Calculated properties

formula; space group; theory; remark; electron effective mass m* [mₑ]
Ag4Zn2Si2Se7S; P1, no. 1; DFT-PBEsol; -; 0.11
SrRhO6I; P312, no. 149; r2SCAN+D3(BJ)-ATM; -; 0.95
LiHfRhSi; F-43m; SCAN; doubtful; 4.19
HgZn2SeTe2; Imm2; HISS; -; 0.10
CdPbTeO6; P312, no. 149; DFT (LDA); -; 0.20
Pb3Hg2Se3Te2; Cm, no. 8; HISS+SOC; doubtful: it relaxed to a cell whose proportions differ from the given one's by over 8%; 0.31
Cd2Mg3S2Te3; R3m, no. 160; r2SCAN+rVV10; -; 0.24
Fr3LuF6; I4/m, no. 87; DFT-PBEsol; -; 0.38
MgCuN; P42/mmc; DFT-r2SCAN; doubtful: the gap is so narrow that the bands may be inverted; 0.10
Mg3Zn3S2Te4; P1, no. 1; DFT-PBEsol; -; 0.15
PbGe4SiN8; R3m; DFT-PBEsol; -; 0.29
SrZn2F6; C2/m, no. 12; DFT-PBEsol; -; 0.55